Q: What does MACE-MPA-0+D3(BJ) (machine-learned potential) give for AsBi3P2 (Cm)?
A: The formation enthalpy is 0.1 eV atom⁻¹.